Calculated properties

Crystal & Symmetry & Case & Theory & Result & experimental value \\
\hline
cubic Rb$_2$HgMnF$_6$ & Fm$\bar{3}$m & - & r2SCAN+U & D$_{calc}$ 5.34 g cm⁻³; energy relative to the most stable decomposition products 53 meV atom⁻¹ & - \\
orthorhombic Li$_3$TaO$_4$ & Pmn2$_1$ & - & DFT (PBE) & D$_{calc}$ 4.74 g cm⁻³; energy relative to the most stable decomposition products 9 meV atom⁻¹; cohesive energy 5.68 eV per atom & - \\
tetragonal Li$_2$BaSnS$_4$ & I$\bar{4}$2m & - & r2SCAN+rVV10 & D$_{calc}$ 3.51 g cm⁻³; energy relative to the most stable decomposition products -35 meV atom⁻¹; cohesive energy 4.12 eV per atom & density 3.52 g/cm³ (tetragonal, calculated from X-ray cell) \\
tetragonal ScFe$_4$As$_2$ & P4$_2$/mnm & - & DFT (r2SCAN) & D$_{calc}$ 6.85 g cm⁻³; cohesive energy 4.44 eV per atom; density of states at the Fermi level 0.45 per eV per atom & - \\
α-MoCl$_3$ & - & - & r2SCAN+rVV10 & D$_{calc}$ 3.70 g cm⁻³; energy relative to the most stable decomposition products -88 meV atom⁻¹; cohesive energy 3.75 eV per atom & density 3.74 g/cm³ (α) \\
triclinic NaCrSiO$_4$ & P1 & - & DFT (PBE) & D$_{calc}$ 3.54 g cm⁻³; energy relative to the most stable decomposition products 73 meV atom⁻¹; cohesive energy 5.42 eV per atom & - \\
cubic NaMn$_3$Nb$_4$O$_{12}$ & Im$\bar{3}$ & - & PBE+U & D$_{calc}$ 5.26 g cm⁻³; density of states at the Fermi level 0.30 per eV per atom & - \\
trigonal LiTlSe$_2$ & P$\bar{3}$m1 & - & r2SCAN+rVV10 & D$_{calc}$ 6.85 g cm⁻³; energy relative to the most stable decomposition products 89 meV atom⁻¹; cohesive energy 2.97 eV per atom & - \\
orthorhombic LaPt & Pnma & - & DFT (PBE) & D$_{calc}$ 10.87 g cm⁻³; energy relative to the most stable decomposition products -89 meV atom⁻¹; cohesive energy 6.05 eV per atom; density of states at the Fermi level 0.58 per eV per atom & - \\
BaTiO3 & Amm2 & - & r2SCAN+rVV10 & D$_{calc}$ 6.04 g cm⁻³; energy relative to the most stable decomposition products -48 meV atom⁻¹; cohesive energy 6.63 eV per atom & BaTiO3 (perovskite, P4mm): density 6.02 g/cm³ \\
IrIBr2 & C2/m & - & r2SCAN+rVV10 & D$_{calc}$ 7.02 g cm⁻³; energy relative to the most stable decomposition products 2 meV atom⁻¹; cohesive energy 3.33 eV per atom & - \\
orthorhombic GdPdSn & Pnma & - & DFT (r2SCAN) & D$_{calc}$ 9.42 g cm⁻³; energy relative to the most stable decomposition products -93 meV atom⁻¹; cohesive energy 4.73 eV per atom; density of states at the Fermi level 0.50 per eV per atom & - \\
hexagonal Na$_3$Mn$_2$Sn$_2$ & P6/mmm & - & DFT (r2SCAN) & D$_{calc}$ 2.48 g cm⁻³; energy relative to the most stable decomposition products 506 meV atom⁻¹; cohesive energy 1.99 eV per atom; density of states at the Fermi level 0.28 per eV per atom & - \\
LaPtBi & P-62m & no spin & DFT (PBE) & D$_{calc}$ 11.43 g cm⁻³; cohesive energy 5.01 eV per atom; density of states at the Fermi level 0.57 per eV per atom & - \\
orthorhombic Na$_2$Mn$_3$F$_{12}$ & Cmm2 & - & r2SCAN+U & D$_{calc}$ 3.29 g cm⁻³; energy relative to the most stable decomposition products 51 meV atom⁻¹ & - \\
triclinic MgAuF$_5$ & P$\bar{1}$ & - & DFT (r2SCAN) & D$_{calc}$ 5.50 g cm⁻³; energy relative to the most stable decomposition products 17 meV atom⁻¹; cohesive energy 3.67 eV per atom & - \\